Computed values

compound  case  theory  remark  result
gaseous SbBr  name: antimony monobromide  binary-encounter-Bethe (BEB) theory on Hartree-Fock orbitals with an ωB97M-V threshold  this method missed its lab check  peak total electron-impact ionisation cross-section 9.26 Å²
a-GaZnO (Ga:Zn = 1:1)  O atom (bonded to 2 Ga and 1 Zn; 3.02 Å from the defect) (the higher in shift of 2 such) at an O vacancy holding two H (charge 0; as two H on metals; the missing O was bonded to 2 Ga and 1 Zn; nearest metals Ga at 1.8 Å, Ga at 2.1 Å, Zn at 2.1 Å, Ga at 3.5 Å and Zn at 3.7 Å)  r²SCAN  not checked against measurements; a learned potential made the glass; with the core hole its sign may differ  initial-state contribution to the O 1s binding energy shift from the average over O atoms in the defect-free film 0.25 eV; O 1s binding energy shift in the initial-state approximation, relative to the same atom without the defect 0.07 eV